Calculations on an F atom (bonded to Mo; F-Mo 1.83 Å; one of 2 alike) of intact adsorbed MoF6 on bare Co(0001) (coverage 1.19 per nm²) with r2SCAN on r2SCAN+rVV10 geometries (remark: at best metastable, as a reacted form is lower) yield a Bader charge of F (ground state) of -0.56 e.
With PW6B95-D3(BJ)//ωB97X-D3(BJ), we obtain for the gas-phase oxidative addition IrCl(CO)2 + SiH2Cl2 → Ir(SiH2Cl)Cl2(CO)2 (remark: the same calculation in ωB97M-V missed its lab check on transition metals' reaction enthalpies) a reaction enthalpy at 298 K of -74.6 kJ/mol.
Calculations on gaseous SiMe2(tBu) (name: (tert-butyl)dimethylsilicon) with ωB97X-D3(BJ) yield a zero-point energy of 5.336 eV.
Calculations on a C atom (in CH3; bonded to 3 H, and to In of the surface) of reacted GaMe3 (split into C2H6Ga (on P) and CH3 (on In)) on clean InP(110) slab (adsorbed at an areal density of 0.68/nm²) with r2SCAN on r2SCAN+rVV10 geometries (remark: other products may be lower) yield a Bader charge of C (ground state) of -0.35 e, a Bader charge of C (with the core hole, counting its charge) of -1.20 e and an adsorbate's gain of Bader electrons with the core hole (which overstates the charge transfer) of 0.42.
With r2SCAN+rVV10, we obtain for Hf(OMe)4 adsorbed on amorphous Si3N4 with 4.3 NH2 and 4.3 NH per nm² (molecularly adsorbed at 0.86 per nm²) (remark: one small patch, and a learned potential made the glass; the surface is metastable, as it has a lower form) a net Bader charge on the adsorbate of -0.19 e and a vacuum level shift on adsorption of 0.09 eV.
Calculations on a bilayer of α-In2Se3-type Ga2S3 (fourfold side up) on α-In2Se3-type Ga2S3 (fourfold side down) sliding from AbBcA BcAaB to AbBcA CaBbC stacking (sites labeled bottom to top, uppercase for anions and lowercase for cations) with rev-vdW-DF2 (remark: not checked against measurements; sensitive to the choice of valence shells; a change to the β form may be easier than sliding) yield a sliding barrier (out of AbBcA BcAaB stacking) of 20.77 meV per unit cell, a sliding barrier per area (out of AbBcA BcAaB stacking) of 1.834 meV/Å² and a sliding barrier (out of AbBcA CaBbC stacking) of 11.05 meV per unit cell.
Calculations on the gas-phase protolysis Ni(CH2CHCH2)Cp + HI → NiCpI + CH3CHCH2 with PW6B95-D3(BJ)//ωB97X-D3(BJ) (remark: the same calculation in ωB97M-V missed its lab check on activation energies) yield an activation enthalpy at 298 K (from separated reactants, singlet path) of 46.3 kJ/mol.
Calculations on a parallel-plate capacitor of wurtzite-type GaN(0001) with both Rh(111) plates grounded (8 cation layers, mismatch taken up by straining the fcc Rh, abrupt interfaces, no domain walls, layers counted from the electrode the polarization points away from) with r2SCAN+rVV10 (remark: not checked against measurements) yield a density of states at the Fermi level in cation plane 7 of 0.023 per eV per cation and a density of states at the Fermi level in cation plane 8 of 0.056 per eV per cation.
With RPBE//r2SCAN+rVV10, we obtain for the reaction NH3(g) + CH3* → NH2* + CH4(g) (exchange with a surface group; the molecule's H atom bonds to the surface group's C atom, and the rest of the molecule stays on the surface) at a surface Ga atom on otherwise H-terminated GaN(0001) with one Si atom substituted at the nearest equivalent top-layer site not bonded to the reaction site (fractional H surface coverage 0.75, Ga-H at a neighbouring site, slab supercell with 1.05 nm² surface area per side) (remark: not checked against measurements) an activation barrier (from the adsorbed state) of 1.46 eV, a transition-state energy (relative to the separated reactants) of 0.33 eV and a reverse barrier (from the adsorbed products) of 0.33 eV.
Calculations on the gas-phase reaction ZnH(OSiMe3) → ZnH + OSiMe3 with a collision-limit estimate on PBE0-D3(BJ) (remark: not checked against measurements) yield a log10 of an upper bound on the high-pressure rate constant in s⁻¹ (200 °C) of -29.4, a log10 of an upper bound on the high-pressure rate constant in s⁻¹ (300 °C) of -21.2 and a log10 of an upper bound on the high-pressure rate constant in s⁻¹ (400 °C) of -15.4.
Calculations on MoOBr2* → MoOBr* + Br* on Mo(111) with optB88-vdW//rev-vdW-DF2 (remark: the same calculation in rev-vdW-DF2 missed its lab check; the saddle has no imaginary mode on a rigid slab) yield an activation barrier from the adsorbed reactant of 0.15 eV.
With HSE06 on r2SCAN geometries, we obtain for an O atom (bonded to 2 In and 1 Zn; 3.13 Å from the defect) at an O vacancy (charge 0; the missing O was bonded to 1 In, 1 Ga and 1 Zn; nearest metals Ga at 1.5 Å, In at 1.7 Å, Zn at 2.3 Å, In at 3.2 Å and Zn at 3.4 Å) in a-In–Ga–Zn–O with cation ratio In:Ga:Zn = 4:2:3 (remark: such values missed their lab check; a learned potential made the glass) a quadrupole coupling C_Q of ¹⁷O of 5.03 MHz.
Calculations on wurtzite AlN with B on 8.33% of the cation sites, with the dopants confined to every second basal plane (stress-free, Al44B4N48 cell, uniform polarization reversal through the layered hexagonal structure) with HSE06 on r2SCAN+rVV10 geometries (remark: not checked against measurements) yield a switching barrier of 262.9 meV per formula unit.
With r²SCAN, we obtain for an H atom (of a hydroxyl; nearest O at 0.998 and 1.73 Å; its O has Ga at 2.15 Å (which has 6 O), In at 2.26 Å (5 O), In at 2.40 Å (5 O)) at interstitial H (charge -1; as a hydroxyl; nearest metals Ga at 2.4 Å, Zn at 2.6 Å, In at 2.7 Å, Ga at 2.8 Å and In at 2.9 Å) in a-In–Ga–Zn–O with cation ratio In:Ga:Zn = 3:2:1 (remark: such values missed their lab check, which had only other elements; a learned potential made the glass; it may ionize in a larger cell; metals trap two of the electrons, and in HSE06 such forms are almost never as stable as charge +1) a quadrupole coupling C_Q of ²H of 0.200 MHz and a field-gradient asymmetry η of 0.01.
Calculations on the gas-phase reaction GeH3(NEt2) → GeH2 + HNEt2 with ωB97M(2)//PBE0-D3(BJ) (remark: not checked against measurements) yield an activation enthalpy at 298 K (one step) of 216.3 kJ/mol.
With r²SCAN, we obtain for an O atom (neighbours Ga at 1.89 Å (which has 5 O), In at 2.04 Å (4 O), In at 2.25 Å (6 O); 4.06 Å from the defect) at an O vacancy holding one H (charge 0; as H on metal; the missing O was bonded to 1 In and 3 Zn; nearest metals Zn at 1.7 Å, Zn at 1.9 Å, Zn at 2.6 Å, In at 2.7 Å and Ga at 3.2 Å) in InGaZnO4 in the amorphous phase (remark: a learned potential made the glass; this form is never the stable one in HSE06) a net s spin on the atom (in its PAW sphere) of 0.006 electrons and a net p spin on the atom (in its PAW sphere) of 0.124 electrons.
Calculations on the decomposition of chemisorbed or physisorbed RhH(PF3)4 to surface-bound Rh(PF3)4 and H on Al/Rh-terminated RhAl(110) with RPBE//rev-vdW-DF2 (remark: further bonds break past the saddle) yield an energy of the transition state relative to the gas-phase reactant of 1.19 eV.
With ωB97X-D3(BJ), we obtain for the gas-phase addition RuO4 + SiH2Cl2 → RuO3(SiH2ClO)Cl a Hirshfeld charge on the Ru in the first reactant of 1.07 e, a Si-Cl distance (reacting bond in the second reactant) of 2.04 Å, a Si-Cl Mayer bond order (reacting bond in the second reactant) of 1.18 and a Hirshfeld charge on the Si in the second reactant of 0.35 e.
With rev-vdW-DF2, we obtain for the band of the skeletal bend at C bonded to four Si (mixed with the C-Si stretch of SiH3 bonded to C; one mode per cell) at the reacting site after the step SiH4(g) → SiH3* + H* (at the two atoms of one dimer (bare Si and bare C)) on pristine Si(001)(2×1) (cell area 2.4 nm²) (remark: not checked against measurements; the product may have lower forms) an infrared intensity (per cell, field normal to the surface) of 0.9 km/mol.
With CCSD(T)//ωB97X-D3(BJ), we obtain for the protonolysis reaction MoF6(g) + H2O2(g) → Mo(OOH)F5(g) + HF(g) (remark: the same calculation in ωB97M-V missed its lab check on transition metals' reaction enthalpies) a reaction enthalpy at 298 K of -11.2 kJ/mol.
Calculations on a surface Ti atom (bonded to 5 N, and to Br of the adsorbate; level with the adsorbate-free surface's top heavy atom) beside reacted HBr (split into Br (on Ti) and H (on Ti)) on clean TiN(100) slab (adsorbed at an areal density of 0.86/nm²) with r2SCAN ΔSCF on r2SCAN+rVV10 geometries (remark: its lab check passed, but had no case like this; other products may be lower) yield a core-level Ti 2p3/2 binding-energy shift (relative to the substrate's own line) of 0.47 eV, an initial-state part of the Ti 2p3/2 shift (relative to the substrate's own line) of 0.57 eV and a final-state (screening) part of the Ti 2p3/2 shift (relative to the substrate's own line) of -0.10 eV.
Calculations on the removal of one surface atom as AlH(g) on initially bare Al(111), after adsorbing 3.6 H per nm² (0.83 nm² cell) with r2SCAN+rVV10 (remark: not checked against measurements; an upper bound) yield a removal energy (at the easiest site found, with any ligands taken from the surface) of 3.39 eV.
Calculations on CH2C(O)CHCCHC* → CCHCCHCO* + CH2* on Ir(111) with rev-vdW-DF2 yield a C-C distance in the transition state (breaking bond) of 1.81 Å, a magnitude of the transition state's imaginary frequency (rigid slab) of 406 cm-1, a net Bader charge on the adsorbate in the transition state of -0.82 e and a zero-point correction to the forward barrier of -0.09 eV.
Calculations on the Cr + Zn system (two neutral atoms in free space) (lowest state found, E_int/Vnn, with Vnn the nuclear repulsion energy) with scalar-relativistic r2SCAN (remark: not checked against measurements) yield a screening function (0.6 Å apart) of 0.0362, a screening function (0.7 Å apart) of 0.0242, a screening function (0.8 Å apart) of 0.0169, a screening function (0.9 Å apart) of 0.0120, a screening function (1 Å apart) of 0.00852 and a screening function (1.1 Å apart) of 0.00605.